First-principles data

1. orthorhombic ZnBe7O8 [Cmc2_1, orthorhombic]: DFT (r2SCAN) total magnetic moment per atom 0.00 μB/atom
2. orthorhombic IrGe [Pnma, orthorhombic]: DFT (r2SCAN) total magnetic moment per atom 0.00 μB/atom
3. calcite-type indium orthoborate: DFT (r2SCAN) total magnetic moment per atom 0.00 μB/atom
4. TmAsS [Pnma]: DFT (r2SCAN) (remark: 4f moments left out) total magnetic moment per atom 0.00 μB/atom
5. tetragonal CeHfO4 [P-4m2, tetragonal]: hybrid DFT (HSE06) total magnetic moment per atom 0.00 μB/atom
6. β-gallium(III) nitride: DFT (r2SCAN) total magnetic moment per atom 0.00 μB/atom
7. monoclinic lutetium(III) oxide [C2/m, monoclinic]: r2SCAN0 total magnetic moment per atom 0.00 μB/atom
8. monoclinic La4LuPb3Ge [C2/m, monoclinic]: DFT (r2SCAN) (remark: the magnetic order is undecided) total magnetic moment per atom 0.04 μB/atom